We ran r2SCAN meta-GGA on palladium on aluminum phosphide (001) and found that its interface energy is -1.43 J/m².